With BEEF-vdW, we obtain for the (010) surface of Rb2In2As2O in C2/m (10.7 Å film) an electron affinity of 3.48 eV.